We ran DFT-r2SCAN on a Ga atom (bonded to 4 O; 3.97 Å from the defect) at an O vacancy holding one H (charge +1; as H on metal; the missing O was bonded to 1 In and 2 Ga; nearest metals Ga at 1.7 Å, In at 2.2 Å, Ga at 2.4 Å, In at 3.2 Å and Ga at 3.6 Å) in a-InGaO (In:Ga = 1:2) (remark: such values missed their lab check; a learned potential made the glass) and found that its gallium-71 quadrupolar coupling C_Q is -18.4 MHz and its quadrupolar asymmetry parameter η_Q is 0.70.

When a Ga atom (bonded to 4 O; 2.28 Å from the defect) at an O vacancy holding one H (charge -1; as H on metal; the missing O was bonded to 2 In and 1 Ga; nearest metals In at 1.6 Å, Ga at 2.4 Å, In at 2.4 Å, Ga at 2.8 Å and Zn at 3.1 Å) in In-Ga-Zn oxide (amorphous, 2:3:1 metal atomic ratio) is calculated with LAK on r²SCAN geometries (remark: such values missed their lab check; a learned potential made the glass; metals trap two of the electrons, and in HSE06 such forms are almost never as stable as charge +1; the sign means little, as η is near 1), the gallium-71 quadrupolar coupling C_Q is -11.1 MHz.

When a Ga atom (with a share of the trapped electrons; neighbours O at 1.83, 1.90 and 1.91 Å; nearest metal In at 2.64 Å; 1.48 Å from the defect) at an O vacancy (charge 0; the missing O was bonded to 1 In, 1 Ga and 1 Zn; nearest metals Ga at 1.5 Å, In at 1.8 Å, Zn at 2.5 Å, Ga at 3.3 Å and Ga at 3.5 Å) in amorphous In-Ga-Zn oxide (In:Ga:Zn = 1:4:1) is calculated with LAK on r²SCAN geometries (remark: such values missed their lab check; a learned potential made the glass), the gallium-71 quadrupolar coupling C_Q is -17.1 MHz and the quadrupolar asymmetry parameter η_Q is 0.56.

When a Ga atom (bonded to 4 O; 3.54 Å from the defect) at interstitial H (charge -1; as H on metal; nearest metals Zn at 1.7 Å, Zn at 1.7 Å, Ga at 2.6 Å, Ga at 3.0 Å and Zn at 3.4 Å) in a-GaZnO (Ga:Zn = 1:1) is calculated with LAK on r²SCAN geometries (remark: such values missed their lab check; a learned potential made the glass; the structure isn't a minimum in HSE06; usually not the lowest form at this charge), the gallium-71 quadrupolar coupling C_Q is 16.6 MHz.

When a Ga atom (bonded to 4 O; 3.21 Å from the defect) at interstitial H (charge -1; as H on metal; nearest metals Ga at 1.6 Å, Zn at 1.9 Å, Ga at 3.0 Å, Ga at 3.2 Å and Ga at 3.2 Å) in a-GaZnO (Ga:Zn = 5:1) is calculated with LAK on r²SCAN geometries (remark: such values missed their lab check; a learned potential made the glass; usually not the lowest form at this charge), the gallium-71 quadrupolar coupling C_Q is -11.5 MHz.

When a Ga atom (bonded to 5 O; 3.90 Å from the defect) at an O vacancy holding one H (charge -1; as H on metal; the missing O was bonded to 3 Ga; nearest metals Ga at 1.9 Å, Ga at 2.1 Å, Ga at 2.2 Å, Ga at 3.2 Å and Ga at 3.3 Å) in a-InGaO (In:Ga = 1:5) is calculated with DFT-r2SCAN (remark: such values missed their lab check; a learned potential made the glass; metals trap two of the electrons, and in HSE06 such forms are almost never as stable as charge +1), the gallium-71 quadrupolar coupling C_Q is 13.0 MHz and the quadrupolar asymmetry parameter η_Q is 0.56.

We ran LAK on r²SCAN geometries on a Ga atom (bonded to 4 O at 1.83 to 1.92 Å) (the higher in coupling of 2 such) in amorphous Ga2O3 (defect-free, quenched sample 6) (remark: such values missed their lab check; a learned potential made the glass) and found that its gallium-71 quadrupolar coupling C_Q is 32.6 MHz.

When a Ga atom (bonded to 5 O; 3.99 Å from the defect) at interstitial H (charge +1; as a hydroxyl; nearest metals In at 2.6 Å, In at 2.6 Å, In at 2.8 Å, Ga at 2.8 Å and Ga at 3.0 Å) in amorphous In-Ga oxide (In:Ga = 2:1) is calculated with LAK on r²SCAN geometries (remark: such values missed their lab check; a learned potential made the glass; the sign means little, as η is near 1), the gallium-71 quadrupolar coupling C_Q is 11.8 MHz.

We ran r²SCAN with semicore states on a Ga atom (bonded to 6 O at 1.88 to 2.31 Å) in In-Ga-Zn oxide (amorphous, 3:2:1 metal atomic ratio) (defect-free quenched configuration #6) (remark: such values missed their lab check; a learned potential made the glass) and found that its gallium-71 quadrupolar coupling C_Q is -27.2 MHz.

We ran LAK on r²SCAN geometries on a Ga atom (bonded to 4 O; 2.97 Å from the defect) at an O vacancy holding one H (charge +1; as H on metal; the missing O was bonded to 2 Ga and 1 Zn; nearest metals Ga at 2.1 Å, Zn at 2.3 Å, Ga at 2.4 Å, Ga at 3.0 Å and Zn at 3.2 Å) in amorphous Ga-Zn oxide (Ga:Zn = 1:2) (remark: such values missed their lab check; a learned potential made the glass; includes a lasting rearrangement of the glass) and found that its gallium-71 quadrupolar coupling C_Q is 7.3 MHz.

We ran LAK on r²SCAN geometries on a Ga atom (bonded to 4 O at 1.82 to 1.88 Å) in a-InGaO (In:Ga = 1:1) (defect-free quenched configuration #5) (remark: such values missed their lab check; a learned potential made the glass) and found that its gallium-71 quadrupolar coupling C_Q is 34.1 MHz.

When a Ga atom (bonded to 5 O; 3.42 Å from the defect) at an O vacancy holding two H (charge 0; as two H on metals; the missing O was bonded to 2 Ga and 2 Zn; nearest metals Ga at 2.2 Å, Ga at 2.4 Å, Zn at 2.5 Å, Zn at 2.6 Å and Ga at 3.6 Å) in a-GaZnO (Ga:Zn = 2:1) is calculated with LAK on r²SCAN geometries (remark: such values missed their lab check; a learned potential made the glass), the gallium-71 quadrupolar coupling C_Q is -14.7 MHz.

When a Ga atom (bonded to 4 O; 2.74 Å from the defect) at interstitial H (charge -1; as H on metal; nearest metals In at 1.8 Å, Zn at 1.9 Å, Ga at 2.7 Å, Zn at 2.8 Å and In at 3.6 Å) in In-Ga-Zn oxide (amorphous, 2:1:2 metal atomic ratio) is calculated with LAK on r²SCAN geometries (remark: such values missed their lab check; a learned potential made the glass; usually not the lowest form at this charge; includes a lasting rearrangement of the glass), the gallium-71 quadrupolar coupling C_Q is 22.9 MHz.

When a Ga atom (bonded to 4 O; 2.41 Å from the defect) at interstitial H (charge +1; as a hydroxyl; nearest metals Zn at 2.4 Å, Ga at 2.4 Å, Zn at 2.6 Å, In at 2.7 Å and Ga at 3.3 Å) in In-Ga-Zn oxide (amorphous, 1:1:4 metal atomic ratio) is calculated with DFT-r2SCAN (remark: such values missed their lab check; a learned potential made the glass; includes a lasting rearrangement of the glass), the gallium-71 quadrupolar coupling C_Q is 28.0 MHz and the quadrupolar asymmetry parameter η_Q is 0.17.

We ran LAK on r²SCAN geometries on a Ga atom (bonded to 5 O at 1.85 to 1.98 Å) in In-Ga-Zn oxide (amorphous, 2:1:1 metal atomic ratio) (defect-free quenched configuration #8) (remark: such values missed their lab check; a learned potential made the glass) and found that its gallium-71 quadrupolar coupling C_Q is 9.1 MHz.